| Compound | Symmetry | System | Functional | Remark | ⁷⁵As nuclear quadrupole coupling constant [MHz] | Asymmetry parameter of the electric-field-gradient (EFG) tensor | ∫(ρ↑ − ρ↓) dV over the atom's Voronoi cell [electrons] | s-projected spin magnetization within the atom's PAW sphere [electrons] | PAW-sphere p spin population of the atom [electrons] | d-orbital spin population in the atom's PAW sphere [electrons] |
|---|---|---|---|---|---|---|---|---|---|---|
| zinc-blende gallium arsenide | F-43m | S_As-H_i, charge +1, spin 1/2, about C3v symmetry, nucleus: As with 4 Ga at 2.42 to 2.45 Å, 4.57 Å from the atom with the most spin, mean of 3 alike | HSE | this charge is never the stable one | 8.29 | 0.66 | 0.040 | 0.001 | 0.018 | 0.001 |